Compound; Space group; System; Theory; Electronic density of states near the Fermi level (within about 0.4 eV) [states/eV per atom]
Hf3Zr2C4N; #166; neutral C vacancy defect (next to 6 Hf), supercell size: 30 atoms; rMS-RPBEl; 0.204
molybdenum hemicarbide; #162; Ag-for-Mo substitution, site fraction 1/18; TM; 0.582
Y3Pd2Ga; #123; La-for-Y substitution (8-fold site), site fraction 1/12; HSE; 0.483
Ti4ZnN3; #194; Al-for-Zn substitution, 12.5% Al doping; r²SCAN-L; 0.458
Sr2Zn4InAl3; P-4m2; neutral Sr interstitial, 30-atom cell; GGA-PBEsol; 0.368
Sr2YRh4Sb3; #115; neutral Rh vacancy defect (site 3 of 3), supercell size: 30 atoms; HSE; 0.489
Ti3AlC; #63; -; HSEsol; 0.469
A15 Mo3Al; #223; Fe-for-Mo substitution, 16.7% Fe doping; vdW-DF3-opt1; 0.659